Simulation summary

According to PBE, Y2Sc3InP6 in Cm has a V/N of 20.6 Å³/atom.